Calculated properties

Task: estimate the r2SCAN+rVV10 result for the etch step (*O)3SiF + HF(g) + H2O(g) → (*O)2SiF2 + *OH + H2O(g) (HF breaking the Si-O back bond, with H2O as the proton's relay) on hydroxylated low-cristobalite SiO$_2$(101) with 4.9 non-geminal silanols per nm² (in-plane supercell area: 1.63 nm2) (remark: this method missed its lab check on barriers; a lower path may exist).
Answer: activation barrier relative to the adsorbed state 1.26 eV, transition-state energy relative to the separated reactants -0.07 eV and backward barrier from the adsorbed product state 0.40 eV